DFT results

Crystal & Space group & Functional & Ratio of bulk to shear moduli (K/G) & Speed of sound (longitudinal) [km/s] & Transverse elastic wave velocity v_t [km/s] & v_m [km/s] & θ_Debye [K] & Theoretical minimum κ_L [W/m-K] \\
\hline
monoclinic KGdC2O6 & C2/c & r²SCAN & 2.27 & 4.78 & 2.52 & 2.82 & 354 & 0.97 \\